Pd interstitial within a freestanding 2H-WSe<sub>2</sub> monolayer by r²SCAN+rVV10 → thermodynamically stable charge state with the Fermi level at mid-gap 0.00 e